* monoclinic MnFeCo intermetallic (space group P21/m), (10-1) surface plane: r²SCAN surface energy γ 2.10 J m⁻²
* zinc-blende CdTe (space group F-43m), (211) surface: r²SCAN+rVV10 surface energy γ 0.50 J m⁻²
* HfV11O18 (space group P1), (01-1) surface: r²SCAN surface energy γ 1.57 J m⁻²
* orthorhombic strontium monouranate (space group Pbcm), (102) surface plane: r²SCAN surface energy γ 0.75 J m⁻²
* trigonal ZrSeS (space group P-31m), (0001) surface plane: r²SCAN+rVV10 surface energy γ 0.15 J m⁻²
* orthorhombic ordered Hg1.5Cd0.5InO5B (space group Pbam), (201) surface plane: r²SCAN surface energy γ 0.66 J m⁻²
* orthorhombic PtGa3 intermetallic (space group Cmcm), (010) surface plane: r²SCAN (remark: perhaps lowered by a distortion) surface energy γ 0.65 J m⁻²
* triclinic rubidium titanium oxide Rb4TiO4 (space group P-1), (110) surface plane: r²SCAN surface energy γ 0.34 J m⁻²
* Ca3Ge2 (space group R-3), (11-20) surface: r²SCAN surface energy γ 0.76 J m⁻²
* monoclinic Ir2RuTi2GeSi (space group Cc), (110) surface plane: r²SCAN (remark: may be polar) surface energy γ 2.25 J m⁻²
* TiNiRh2 (space group P42/mmc), (113) surface, no spin: r²SCAN surface energy γ 2.57 J m⁻²
* Fe5Co6Si (space group Immm), (001) surface: r²SCAN surface energy γ 2.43 J m⁻²
* cubic titanium ruthenium arsenide Ti4Ru7As6 (space group Im-3m), (321) surface plane: r²SCAN surface energy γ 1.61 J m⁻²
* hexagonal Ba3La2Bi3 intermetallic (space group P63/mcm), (11-20) surface plane: r²SCAN+rVV10 surface energy γ 0.69 J m⁻²
* ScMo3 (space group P3m1), (10-12) surface: r²SCAN surface energy γ 2.47 J m⁻²
* CuAl2-type NiZr2, (312) surface plane, no spin: r²SCAN surface energy γ 1.91 J m⁻²
* trigonal iridium platinum germanide Ir3Pt7Ge2 (space group P3m1), (20-21) surface plane: r²SCAN+rVV10 surface energy γ 1.87 J m⁻²
* rhombohedral ordered Sr0.75Ca2.25N2 (space group R-3), (11-20) surface plane: r²SCAN+U surface energy γ 0.88 J m⁻²
* orthorhombic titanium niobium nitride Ti2NbN4 (space group Cmmm), (021) surface plane: GGA-PBEsol surface energy γ 1.27 J m⁻²
* tetragonal nickel copper silicide Ni2CuSi (space group P4/mmm), (110) surface plane, no spin: r²SCAN surface energy γ 1.61 J m⁻²
* Zr3CN2 (space group P63/mmc), (10-12) surface: r²SCAN surface energy γ 2.13 J m⁻²
* tetragonal indium(II) telluride, (310) surface plane: r²SCAN surface energy γ 0.20 J m⁻²
* trigonal Ti3K2Sb2Te2 (space group P-3m1), (0001) surface plane: r²SCAN+rVV10 surface energy γ 0.27 J m⁻²
* monoclinic ordered InSb0.2As0.4P0.4 (space group C2), (30-2) surface plane: r²SCAN+rVV10 surface energy γ 0.70 J m⁻²
* half-Heusler SnPtHf, (331) surface plane: r²SCAN+rVV10 (remark: may be polar) surface energy γ 2.25 J m⁻²
* RhIrP (space group Fm-3m), (110) surface: r²SCAN surface energy γ 1.97 J m⁻²
* orthorhombic titanium vanadium oxide TiVO4 (space group Pmma), (100) surface plane: r²SCAN+rVV10 surface energy γ 0.78 J m⁻²
* rhombohedral HoScReOs3 intermetallic (space group R3m), (02-21) surface plane: r²SCAN surface energy γ 2.56 J m⁻²
* CuNbO3 (space group C2/m), (110) surface: r²SCAN+U surface energy γ 0.63 J m⁻²
* monoclinic strontium beryllium zirconium oxide Sr23BeZr4O32 (space group Cm), (110) surface plane: r²SCAN surface energy γ 0.67 J m⁻²
* cubic LaIn3 intermetallic (space group Pm-3m), (211) surface plane: r²SCAN surface energy γ 0.67 J m⁻²
* orthorhombic ScNiAl2 intermetallic (space group Cmcm), (170) surface plane, no spin: r²SCAN surface energy γ 1.75 J m⁻²